Calculated properties

With PBEsol, we obtain for TaNbN2(11-20) surface in P-6m2 (8.9 Å film) a density of states within about 0.2 eV of the Fermi level of 0.374 states/eV per atom. Calculations on a two-dimensional crystal of 1T-platinum diselenide (3 layers) with r2SCAN+rVV10 (remark: doubtful) yield a density of states within about 0.2 eV of the Fermi level of 0.120 states/eV per atom. With PBEsol, we obtain for IrCo2Ag in Pmmm a density of states within about 0.2 eV of the Fermi level of 1.345 states/eV per atom, a mean Fermi velocity of 2.418 10⁵ m/s, a spin polarisation near the Fermi level of -43.63 %, a largest spin moment on one atom of 1.621 μB, a shear modulus (Hill average) of 95.38 GPa and a Young's modulus (Hill average) of 243.6 GPa. With LDA (VWN), we obtain for ReWS4 in Pm a density of states within about 0.2 eV of the Fermi level of 0.441 states/eV per atom. Calculations on Ca3Au(100) surface in Pnma (11.7 Å film) with PBEsol yield a density of states within about 0.2 eV of the Fermi level of 0.824 states/eV per atom. Calculations on ZnCdO2(110) surface in P4/mmm (4.5 Å film) with PBEsol yield a density of states within about 0.2 eV of the Fermi level of 0.065 states/eV per atom. With PBE, we obtain for a film, in (111) orientation, of palladium (Pd) (about 13 Å thick, with Ru for the outermost Pd) a density of states within about 0.2 eV of the Fermi level of 1.643 states/eV per atom. Calculations on actinium dihydride (AcH2) in Fm-3m with r2SCAN+rVV10 yield a density of states within about 0.2 eV of the Fermi level of 0.286 states/eV per atom and a mean Fermi velocity of 5.983 10⁵ m/s.